DFT results

According to SCAN+rVV10, ordered SnSe1.75S0.25 (No. 160) has an E_mix (ref. SnSe2 and SnS2, both R-3m) of 3.170 meV/atom.
At the MACE-MPA-0 (machine-learned potential) level, SrPb5Te6 (No. 12) (cell parameters taken from SrCa5Te6) (remark: without LO-TO splitting) shows a top zone-centre optical mode of 130 cm⁻¹.